First-principles data

| Formula | Symmetry | System | Method | Remark | Workfunction [eV] |
|---|---|---|---|---|---|
| MgPd2As(001) surface | #62 | 8.4 Å thick | HSEsol | - | 4.68 |
| Au3Ag(100) surface | #139 | 4.1 Å thick | hybrid DFT (HSE06) | doubtful | 4.86 |
| SrPdZnGe2(100) surface | #119 | 4.3 Å thick | DFT-PBEsol | - | 3.38 |
| TiNiCu2 | - | (001) film, about 10 Å thick ({001} on the underlying tetragonal axes), with Al for the outermost Cu | DFT-PBEsol | - | 3.36 |
| ScRuNiZn(110) surface | #216 | 8.6 Å thick | BLYP | - | 3.64 |
| ScV4Ru5(110) surface | #123 | 8.5 Å thick | DFT (r2SCAN) | - | 4.50 |
| ordered Hf1.5Zr0.5Rh(110) surface | #123 | 9.2 Å thick | r2SCAN+D3(BJ)+SOC | - | 3.87 |
| TiPd2In(10-10) surface | #194 | 3.8 Å thick | r2SCAN+SOC | - | 4.43 |
| NbMoSe3Te | Pmn21 | sheet, 2 layers | r2SCAN+rVV10 | doubtful | 5.65 |
| Hf2NiCu3Al2 | P3m1 | (11-20) surface, 10.4 Å film | r2SCAN+rVV10 | - | 4.64 |
| SnGeTe3 | - | nanosheet | DFT (r2SCAN) | - | 5.02 |
| ordered W0.5Mo0.5Pt2(110) surface | #123 | 7.8 Å thick | hybrid DFT (HSE06) | - | 4.95 |
| SrPdIn(10-10) surface | #189 | 19.6 Å thick | GAM | - | 2.62 |
| Y2Rh2Zn(010) surface | #71 | 11.6 Å thick | DFT (r2SCAN) | - | 3.44 |
| LaSbP2(010) surface | #8 | 7.9 Å thick | DFT-PBEsol | - | 4.51 |
| KSrSb | P63/mmc | (10-10) surface, 20.0 Å film | hybrid DFT (HSE06) | - | 3.67 |
| Ti4TaCo5(110) surface | #123 | 8.2 Å thick | DFT-PBEsol | - | 4.23 |
| Ba2RhNi2(11-20) surface | #166 | 8.5 Å thick | HISS | - | 2.21 |
| Si3C2Ge | Cm | (010) surface, 9.3 Å film | DFT (LDA) | - | 4.59 |
| Mg3Y4Bi(11-20) surface | #166 | 10.6 Å thick | DFT-PBEsol | - | 3.66 |
| ZrSnS4 | - | Bi_Sn in a sheet, 1/6 substitution | AM05 | - | 6.57 |
| Y2CuAl3 | P3m1 | (11-20) surface, 6.6 Å film | r2SCAN+D3(BJ)-ATM | - | 3.90 |
| Cu3Sn2Bi | P63/mmc | (10-10) surface, 10.9 Å film | hybrid DFT (HSE06) | - | 4.37 |
| Ti3Cu2Ga | P4/mmm | (110) surface, 3.9 Å film | hybrid DFT (HSE06) | - | 3.88 |